Crystal & System & Theory & Remark & Thermodynamic threshold (T = 0 K) [eV] \\
\hline
gas-phase dissociative electron attachment e⁻ + ZnCl2(PMe3) → ZnCl(PMe3) + Cl⁻ & - & r2SCAN-D4//ωB97X-D3(BJ) & not checked against measurements & 1.07 \\
the gas-phase dissociative electron attachment e⁻ + CF2ClI → CF2Cl⁻ + I & - & B2GP-PLYP-D3(BJ)//ωB97X-D3(BJ) & not checked against measurements & 0.05 \\
gas-phase ion-pair formation e⁻ + CrO2HEt → CrO2Et⁺ + H⁻ + e⁻ & - & PBE0-D3(BJ)//ωB97X-D3(BJ) & not checked against measurements & 10.58 \\
dissociative electron attachment to gas-phase ZnFI yielding ZnI⁻ + F & - & PBE0-D3(BJ)//ωB97X-D3(BJ) & not checked against measurements & 2.69 \\
gas-phase electron–PtOCl collision process yielding the PtO⁺ fragment ion, a neutral Cl atom and 2 free electrons & - & ωB97M-V//ωB97X-D3(BJ) & not checked against measurements; a ground state's spin is unsure; spin-contaminated & 12.97 \\
GaBr + H⁻ channel of DEA to gaseous GaHBr & - & r2SCAN-D4//ωB97X-D3(BJ) & not checked against measurements & 0.47 \\
gas-phase dissociative ionization e⁻ + SiMe3(CF3) → SiMe3⁺ + CF3 + 2 e⁻ & - & B2GP-PLYP-D3(BJ)//ωB97X-D3(BJ) & not checked against measurements & 10.10 \\
the gas-phase dissociative ionization e⁻ + NbF5(PH3) → NbF5⁺ + PH3 + 2 e⁻ & - & B2GP-PLYP-D3(BJ)//ωB97X-D3(BJ) & not checked against measurements & 13.81 \\
the gas-phase dissociative ionization e⁻ + TiCl3(OEt) → TiCl2(OEt)⁺ + Cl + 2 e⁻ & - & B2GP-PLYP-D3(BJ)//ωB97X-D3(BJ) & not checked against measurements & 11.98 \\
gas-phase dissociative ionization e⁻ + Ru(CO)4(PMe3) → Ru(CO)3(PMe3) + CO⁺ + 2 e⁻ & - & B2GP-PLYP-D3(BJ)//ωB97X-D3(BJ) & not checked against measurements & 15.61 \\
the gas-phase ion-pair formation e⁻ + ScOCl → ScCl⁺ + O⁻ + e⁻ & - & B2GP-PLYP-D3(BJ)//ωB97X-D3(BJ) & not checked against measurements & 12.30 \\
reaction SiF$_4$(NH$_3$)(g) + e⁻ → SiF$_4$(g) + NH$_3$⁺(g) + 2e⁻ & - & CCSD(T)//ωB97X-D3(BJ) & not checked against measurements & 10.40 \\
dissociative electron attachment to gas-phase Sn(SiH$_3$)$_4$ producing Sn(SiH$_3$)$_3$⁻ and SiH$_3$ & - & r2SCAN-D4//ωB97X-D3(BJ) & not checked against measurements & -0.02 \\
PdO + Cl⁻ channel of DEA to gaseous PdOCl & - & r2SCAN-D4//ωB97X-D3(BJ) & not checked against measurements & -0.06 \\
the gas-phase dissociative ionization e⁻ + Fe(allyl) → Fe + allyl⁺ + 2 e⁻ & - & B2GP-PLYP-D3(BJ)//ωB97X-D3(BJ) & not checked against measurements; a ground state's spin is unsure & 9.09 \\
dissociative electron attachment to gas-phase GeBrI$_2$ yielding GeI$_2$⁻ + Br & - & ωB97M-V//ωB97X-D3(BJ) & not checked against measurements & -0.33 \\
WF + S⁻ channel of DEA to gaseous WSF & - & PBE0-D3(BJ)//ωB97X-D3(BJ) & not checked against measurements & 3.54 \\
gas-phase dissociative electron attachment e⁻ + SiF3(OMe) → SiF2(OMe)⁻ + F & - & r2SCAN-D4//ωB97X-D3(BJ) & not checked against measurements & 5.05 \\
gas-phase dissociative ionization e⁻ + Ir(CNMe) → Ir⁺ + CNMe + 2 e⁻ & CNMe: methyl isocyanide & PBE0-D3(BJ)//ωB97X-D3(BJ) & not checked against measurements; a ground state's spin is unsure & 11.70 \\
gas-phase ion-pair formation e⁻ + GaMe2(PH3) → GaMe(PH3)⁺ + CH3⁻ + e⁻ & - & r2SCAN-D4//ωB97X-D3(BJ) & not checked against measurements & 8.56 \\
gas-phase dissociative electron attachment e⁻ + MgMe(NH2) → Mg(NH2) + CH3⁻ & - & r2SCAN-D4//ωB97X-D3(BJ) & not checked against measurements & 2.59 \\
AuCl$_2$ + Cl⁻ channel of DEA to gaseous AuCl$_3$ & - & ωB97M-V//ωB97X-D3(BJ) & not checked against measurements & -2.29 \\
the gas-phase dissociative ionization e⁻ + SiF3(OSiH3) → SiF3⁺ + SiH3O + 2 e⁻ & - & B2GP-PLYP-D3(BJ)//ωB97X-D3(BJ) & not checked against measurements & 15.32 \\
the gas-phase dissociative ionization e⁻ + FeBr(CO)4 → Fe(CO)4⁺ + Br + 2 e⁻ & - & r2SCAN-D4//ωB97X-D3(BJ) & not checked against measurements; a ground state's spin is unsure & 10.40 \\